crystal, space group, case, functional, remark, Al 2p EB(defective) − EB(pristine) in the initial-state picture for an atom 2.6 Å from the defect centre [eV], Al 2p EB(defective) − EB(pristine) in the initial-state picture for an atom 3.4 Å from the defect centre [eV], "aluminum 2p initial-state chemical shift in binding energy, referenced to the perfect lattice and averaged over the 2 atoms in the lower-valued of 2 distinct sets lying 4.0 Å from the centre of the defect [eV]", "initial-state Al 2p core-level shift (CLS, binding-energy scale) from pristine bulk for one atom in the shell 4.0 Å from the defect center, higher in value of the shell's 2 site classes [eV]", Al 2p EB(defective) − EB(pristine) in the initial-state picture for an atom 4.5 Å from the defect centre [eV]
wurtzite AlN, P6₃mc, "Hf substituting for Al paired with B substituting for Al, charge +1", r²SCAN, "such values missed their lab check, which had only other elements", 0.59, 0.44, 0.39, 0.44, 0.30